Simulation summary

With HISS, we obtain for ordered NaTaSe0.5S1.5 (space group P3m1, trigonal) a mean electron mass of 0.46 m_e. Calculations on EuCr2As2 (space group Immm, orthorhombic) with PBEsol yield a density of states within about 0.4 eV of the Fermi level of 1.500 states/eV per atom and a largest spin moment on one atom of 6.759 μB. Calculations on ordered Ga0.5Al0.5P0.25Sb0.5As0.25 (space group Pmm2, orthorhombic) with GAM (remark: doubtful: the gap is so narrow that the bands may be inverted) yield a mean electron mass of 0.15 m_e. Calculations on the (0 1 0) surface plane of SrAgAl2Si (space group Imm2, orthorhombic) (10.9 Å slab) with vdW-DF-C09 yield a work function of 3.31 eV. Calculations on the (100) surface of PbTe3 (space group P4/nmm) (6.7 Å film) with r2SCAN (remark: doubtful) yield a density of states within about 0.2 eV of the Fermi level of 0.307 states/eV per atom. With r2SCAN, we obtain for Ta15PbW16 (space group I4mm) a lattice constant a of 9.089 Å and a lattice constant c of 13.17 Å. Calculations on the (0 1 0) surface plane of NbFeP (space group Pnma, orthorhombic) (5.3 Å slab) with PBEsol yield a mean distance to the nearest neighbour of 2.311 Å, a distance between the film's outermost nuclei of 3.740 Å and a shortest distance between two atoms of 2.166 Å. Calculations on Ca-site vanadium in CaAl2O4 (space group P2_1/m, monoclinic) (1 out of 4) with GW (G0W0 from r2SCAN) yield a calculated widest gap near the Fermi level of 4.752 eV and a calculated gap between filled and empty levels of 4.752 eV.